MoPtSe4 in P2/m by rVV10 -> mean distance d_avg of the 6 nearest atoms from the Mo site 2.591 angstrom
Mo2S3Se in Pm by PBE+D3(BJ) -> mean distance d_avg of the 6 nearest atoms from the Mo site 2.431 angstrom